First-principles data

When Pt3TeS5 in Cm (-1.5% uniaxial strain along [010]) is calculated with HSE06+D3(BJ), the average volume per atom is 18 Å^3/atom.

When Ru3As2 in P-3m1 is calculated with MS0, the average volume per atom is 15 Å^3/atom.

When Y2N in R-3m is calculated with DFT-r2SCAN, the volumetric mass density is 5.061 g/cm^3, the nearest-neighbor distance averaged over all atoms is 2.425 Å, the length of lattice vector a is 3.510 Å, the c-axis lattice parameter is 17.69 Å and the ⟨d⟩ from the Y site to its 3 NNs is 2.425 Å.

We ran SOGGA on lanthanum yttriate (LaYO3) in P-6m2 and found that its calculated band gap is 1.7 eV.

We ran DFT (LDA) on CaNiSiGe2 in I4mm and found that its density of states within about 0.2 eV of the Fermi energy is 0.330 states/eV per atom.

When strontium hafnium oxide (SrHfO3) in Cmcm (-1% biaxial strain in the (001) plane) is calculated with TASK, the calculated band gap is 5.3 eV. Measurements on unstrained SrHfO3 (cubic perovskite, Pm-3m) find a band gap of 6.1 eV.

We ran DFT (LDA) on Zr2MgAl in Pmmm (on the lattice of Zr2ZnAl) and found that its density of states within about 0.2 eV of the Fermi energy is 0.705 states/eV per atom and its mean Fermi velocity ⟨vF⟩ is 3.777 10⁵ m/s.

We ran PBEsol+SOC on CrCuSe4 in P2/m (on the lattice of CrAuSe4) and found that its net magnetic moment μ is 0.0 μ_B/atom.

We ran DD-RSH-CAM on CaMg5Se6 in C2/m and found that its calculated band gap is 3.4 eV.

When HgAlSI in P3m1 is calculated with vdW-DF3-opt2 (remark: without LO-TO splitting), the highest optical phonon frequency at Γ is 437 1/cm.

When TiPdSi in P-6m2 is calculated with DFT-HSE06, the calculated band gap is 0.0 eV.

We ran DFT-r2SCAN on Sn4Ge7Pb in P3m1 and found that its average volume per atom is 28 Å^3/atom.

We ran DFT-PBEsol on Co3SiAl2 in P4/mmm and found that its bulk modulus B0 is 204 GPa.

When Pb6S3SeTe2 in C2/m is calculated with DFT-r2SCAN (remark: doubtful), the direction-averaged hole mass mh (harmonic mean) is 0.141 m_0.

We ran PET-OMat-S (machine-learned potential) on LaRu2GeAs in I4mm and found that its bulk modulus B0 is 115 GPa.

When ZnIn3AsTe4 in P1 is calculated with r2SCAN+D4, the direction-averaged hole mass mh (harmonic mean) is 0.227 m_0.

When ZnHgWO4 in Cc is calculated with DFT-r2SCAN, the volumetric mass density is 8.196 g/cm^3, the nearest-neighbor distance averaged over all atoms is 1.933 Å, the length of lattice vector a is 8.402 Å, the unit cell dimension b is 11.22 Å, the c-axis lattice parameter is 4.861 Å and the β (conventional cell) is 114.7 deg.

When InGaSe2I2 in Cm (-1.5% biaxial strain in the (010) plane) is calculated with rVV10, the average volume per atom is 33 Å^3/atom.

When CdGePAs in I212121 is calculated with PET-OMAD-S (machine-learned potential), the Voigt–Reuss–Hill shear modulus is 30.10 GPa, the polycrystalline Young's modulus (Hill) is 78.26 GPa, the Poisson's ratio from the Hill-averaged bulk and shear moduli is 0.300, the aggregate compressional wave velocity VP is 4.526 km s⁻¹, the polycrystalline shear wave velocity is 2.419 km s⁻¹ and the θD^el is 280.9 K.

When MnTiF6 in Fm-3m (-1% uniaxial strain along [111]) is calculated with DD-RSH-CAM, the net magnetic moment μ is 0.6 μ_B/atom.

We ran DFT-r2SCAN on Fe2Co in P-3m1 (-3% biaxial strain in the (0001) plane) and found that its average volume per atom is 11 Å^3/atom.

We ran DFT-r2SCAN on Nb2IrPt5 in I4/mmm and found that its density of states within about 0.4 eV of the Fermi energy is 0.871 states/eV per atom, its highest zone-center phonon frequency of the computed cell is 171.1 1/cm and its formation energy referenced to the Pm-3m phases of NbIr3 and NbPt3 is -9.026 meV per atom.

When Cu2ZnIn2Se5 in Cm is calculated with SevenNet-0 (machine-learned potential), the bulk modulus B0 is 50 GPa.

We ran PET-OMAD-S (machine-learned potential) on Ge2Se3S in Fmm2 (remark: without LO-TO splitting) and found that its highest optical phonon frequency at Γ is 331 1/cm.

When Bi4Se3STe2 in Pm is calculated with HSE06+D3(BJ), the highest zone-center phonon frequency of the computed cell is 228.8 1/cm and the formation energy referenced to the R-3m phases of Bi2Se2Te and Bi2S2Te is 0.800 meV per atom.

We ran DFT-r2SCAN on RbNaSn2Cl6 in R3 (on the lattice of KNaSn2Cl6) and found that its ε(0) is 8.

We ran BEEF-vdW on SnGeSe4 in C2/m (-1.5% biaxial strain in the (100) plane) and found that its lowest q = 0 optical phonon frequency ν_opt (minus sign if imaginary) is 68.35 1/cm.

When GaScIn2N4 in Cm is calculated with DFT-PBEsol, the calculated minimum vertical band gap is 1.576 eV.

When BaCuGaSi2 in I-4m2 is calculated with DFT-PBEsol, the second-order elastic constant C33 is 135.6 GPa, the second-order elastic constant C44 is 50.38 GPa, the Poisson's ratio from the Hill-averaged bulk and shear moduli is 0.253, the aggregate compressional wave velocity VP is 4.926 km s⁻¹, the polycrystalline shear wave velocity is 2.832 km s⁻¹ and the θD^el is 349.8 K.

We ran rVV10 on Rh5Zn in P4/mmm (+2.4% biaxial strain in the (001) plane) and found that its density of states within about 0.2 eV of the Fermi energy is 1.485 states/eV per atom, its E_strain is 13.15 meV per atom and its mean biaxial stress (tension positive) is 5.668 GPa.

We ran MN12-SX on K2PbI4 in C2/m (on the lattice of Rb2PbI4) and found that its calculated band gap is 3.2 eV.

When Hf4NbMoC6 in C2/m is calculated with DFT-PBEsol (remark: without LO-TO splitting), the highest optical phonon frequency at Γ is 696 1/cm.